We ran LDA on AlInO₃ in No. 194 and found that its hole effective mass (harmonic mean over directions) is 1.440 m₀.
When F₂H₂InLi in No. 160 (4 GPa) is calculated with optB88-vdW, the hole effective mass (harmonic mean over directions) is 0.805 m₀.